Simulation summary

| crystal | space group | system | method | calculated E_gap [eV] |
|---|---|---|---|---|
| Lu2Pt | Pnma | (010) slab, 4.6 Å film | HSEsol | 0.0 |